Computed values

Pb3Si2C (I-4m2), neutral Pb-on-Si antisite, 30-atom cell, from the pure elements
functional: DFT-PBE
remark: doubtful: it includes the strain energy of another functional's geometry
defect formation enthalpy ΔHf: 0.6 eV

CdZn₄SSe₄ (Cm), neutral native Se interstitial, relative to the pure elements, supercell of 30 atoms
functional: DFT-PBEsol
defect formation enthalpy ΔHf: 1.6 eV

mercury zinc sulfide Hg₂Zn₃S₅ (Cm), neutral S vacancy (site 2 of 5), relative to the pure elements, supercell of 30 atoms
functional: DFT-PBE
remark: doubtful: it includes the strain energy of another functional's geometry
defect formation enthalpy ΔHf: 3.3 eV

H₂FeSO₅ (C2/c), neutral O vacancy (3-fold site), relative to the pure elements, supercell of 36 atoms
functional: DFT (LDA)
defect formation enthalpy ΔHf: 3.2 eV

titanium tin selenide TiSn₂Se₆ (P3̄m1), neutral antisite Sn on the Ti sublattice, relative to the pure elements, supercell of 36 atoms
functional: DFT-r2SCAN
remark: doubtful: it includes the strain energy of another functional's geometry
defect formation enthalpy ΔHf: 2.8 eV

Al2Pd3 (I4/mmm), neutral Al vacancy, 25-atom cell, Al-rich
functional: DFT-r2SCAN
defect formation enthalpy ΔHf: 2.3 eV

scandium indium nitride Sc₃InN₄ (Pm3̄m), neutral In vacancy, relative to the pure elements, supercell of 32 atoms
functional: DFT (LDA)
defect formation enthalpy ΔHf: 4.6 eV

InAs (indium monoarsenide) (Imm2), neutral interstitial Cu, (110) biaxial strain ε = +2.25%, 32-atom cell, As-rich limit
functional: PET-OMat-S (machine-learned potential)
defect formation enthalpy ΔHf: 0.9 eV

yttrium scandium aluminum nitride YSc₂Al₂N₅ (C2/m), neutral interstitial H, relative to the pure elements, supercell of 30 atoms
functional: PET-OMat-S (machine-learned potential)
defect formation enthalpy ΔHf: 2.3 eV

YScTa2Ga4As4 (C222), neutral As vacancy (14-fold site), 24-atom cell, from the pure elements
functional: PET-MAD-S 1.6 (machine-learned potential)
defect formation enthalpy ΔHf: 1.7 eV

sodium potassium chloride NaKCl₂ (P4/mmm), neutral native K interstitial, relative to the pure elements, supercell of 32 atoms
functional: PBE+D4
defect formation enthalpy ΔHf: 1.7 eV

intermetallic Be₃Ni (I4/mmm), neutral Ni vacancy, beryllium-rich, 36 atoms/cell
functional: DFT-PBEsol
defect formation enthalpy ΔHf: 1.4 eV

Ge₉Si (Cm), neutral Ge vacancy (site 6 of 9), silicon-rich, 30 atoms/cell
functional: DFT-r2SCAN
remark: doubtful
defect formation enthalpy ΔHf: 2.5 eV

ZrO2 (Pca21), neutral O vacancy (4-fold site), 24-atom cell, O-rich
functional: DFT-r2SCAN
remark: doubtful: it includes the strain energy of another functional's geometry
defect formation enthalpy ΔHf: 6.4 eV

potassium tantalum niobium oxide K₂TaNbO₆ (P4/mmm), neutral K vacancy, relative to the pure elements, supercell of 30 atoms
functional: DFT-PBE
remark: doubtful: it includes the strain energy of another functional's geometry
defect formation enthalpy ΔHf: 4.0 eV

magnesium lead oxide MgPbO₂ (P4mm), neutral O vacancy, relative to the pure elements, supercell of 32 atoms
functional: SevenNet-0+D3(BJ) (machine-learned potential)
defect formation enthalpy ΔHf: 3.0 eV